With DFT-PBEsol, we obtain for Ag2In2STeSe2 (C2) a Voigt–Reuss–Hill shear modulus of 14.74 GPa, a Young's modulus (Voigt–Reuss–Hill average) of 40.39 GPa, a highest Γ-point phonon frequency of the simulation cell of 290.3 cm-1, a mixing enthalpy with respect to C2 Ag2In2STe3 and C2 Ag2In2SSe3 of 2.991 meV/atom, a Hill-averaged Poisson ratio of 0.370 and a polycrystalline P-wave velocity of 3.530 km/s.
Calculations on Mn2GeI6 (P-31m) with rVV10 (remark: not the ground state) yield a Voigt–Reuss–Hill shear modulus of 10.34 GPa, a Young's modulus (Voigt–Reuss–Hill average) of 26.61 GPa, a C11 of 46.37 GPa, a C12 of 15.48 GPa, a C13 of 10.94 GPa and a C33 of 27.68 GPa.
With MACE-MPA-0 (machine-learned potential), we obtain for Mn6InGa3Al2 (Cm) (remark: doubtful: it relaxed to a cell whose proportions differ from the given one's by over 8%) a Voigt–Reuss–Hill shear modulus of 54.66 GPa, a Young's modulus (Voigt–Reuss–Hill average) of 142.7 GPa, a highest Γ-point phonon frequency of the simulation cell of 291.9 cm-1, a mixing enthalpy with respect to Cmmm Mn3Ga2Al and Cmmm Mn3In2Al of 18.47 meV/atom, a Hill-averaged Poisson ratio of 0.305 and a polycrystalline P-wave velocity of 5.321 km/s.
With LC-ωPBE, we obtain for SrPbZr3O8 (Cm) a Voigt–Reuss–Hill shear modulus of 44.23 GPa, a Young's modulus (Voigt–Reuss–Hill average) of 116.0 GPa, a highest Γ-point phonon frequency of the simulation cell of 669.0 cm-1, a mixing enthalpy with respect to C2/m Sr2Zr3O8 and C2/m Pb2Zr3O8 of 3.375 meV/atom, a Hill-averaged Poisson ratio of 0.311 and a polycrystalline P-wave velocity of 5.311 km/s.
With PET-OMat-S (machine-learned potential), we obtain for LaPd4AlIn (I-4m2) a Voigt–Reuss–Hill shear modulus of 30.71 GPa, a Young's modulus (Voigt–Reuss–Hill average) of 84.25 GPa, a highest Γ-point phonon frequency of the simulation cell of 295.8 cm-1, a mixing enthalpy with respect to I4/mmm LaPd4In2 and I4/mmm LaPd4Al2 of 15.8 meV/atom, a Hill-averaged Poisson ratio of 0.372 and a polycrystalline P-wave velocity of 4.094 km/s.
Calculations on HgAsP (R3m) with DFT-r2SCAN yield a Voigt–Reuss–Hill shear modulus of 13.28 GPa, a Young's modulus (Voigt–Reuss–Hill average) of 33.76 GPa, a C11 of 96.02 GPa, a C12 of 19.96 GPa and a C13 of 6.99 GPa.
With MACE-MPA-0 (machine-learned potential), we obtain for Yb2CoNi3Si4 (C222) a Voigt–Reuss–Hill shear modulus of 58.80 GPa, a Young's modulus (Voigt–Reuss–Hill average) of 149.1 GPa, a highest Γ-point phonon frequency of the simulation cell of 350.9 cm-1, a mixing enthalpy with respect to I4/mmm YbNi2Si2 and I4/mmm YbCo2Si2 of -0.163 meV/atom, a Hill-averaged Poisson ratio of 0.268 and a polycrystalline P-wave velocity of 4.933 km/s.
Calculations on BaZnSeS (P2/m) with DFT-r2SCAN yield a Voigt–Reuss–Hill shear modulus of 13.94 GPa, a Young's modulus (Voigt–Reuss–Hill average) of 35.74 GPa, a mixing enthalpy with respect to P42/m BaZnSe2 and P42/m BaZnS2 of -0.574 meV/atom, a Hill-averaged Poisson ratio of 0.282, a polycrystalline P-wave velocity of 3.442 km/s and a transverse acoustic velocity v_T in polycrystalline form of 1.896 km/s.